Computed values

Within r2SCAN+rVV10, Rb2Pd3S4 (Fmmm) is found to have a density of 4.74 g/cm³, an energy above competing phases of -48 meV/atom and a cohesive energy of 3.89 eV/atom.

ThFe3Ni2 (P6/mmm) was studied in r2SCAN meta-GGA, where its largest atomic moment equals 2.73 μB, its magnetisation equals 1.06 T, its size of the spin polarisation at Fermi level equals 66 % and its lead of parallel spins over the best other order equals 8 meV per magnetic atom.

TlBF4 (I41/amd) was studied in HSE06 hybrid DFT, where its formation energy equals -2.77 eV/atom.

Ti2NbZnC (P4/mmm) was studied in DFT (PBE), where its volume equals 14.8 Å³/atom.

BaRhSb2 (Cmcm) was studied in r2SCAN+rVV10, where its formation energy equals -0.89 eV/atom.

Within r2SCAN meta-GGA, PbSb2O6 (P-31m) is found to have a density-of-states mass of the electrons of 0.43 mₑ, an electron mass in the lightest direction of 0.39 mₑ, an electron mass in the heaviest direction of 0.59 mₑ, an electrons' distance to the next band at their edge of 3.04 eV, a density-of-states mass of the holes of 1.17 mₑ and a hole mass in the lightest direction of 0.52 mₑ.

When NbGe2 (CrSi2 type, P6222) is measured, the density is 8.295 g/cm³ (X-ray density). Within r2SCAN meta-GGA, NbGe2 (Fddd) is found to have a density of 8.08 g/cm³, a cohesive energy of 5.02 eV/atom and a states at Fermi level of 0.338 per eV per atom.

Within r2SCAN meta-GGA, CaAg2S2 (P-3m1) is found to have a calculated least direct gap of 1.26 eV.